## F6MgSi [P2_1/c]
r2SCAN meta-GGA results
atomic volume: 11 Å3/atom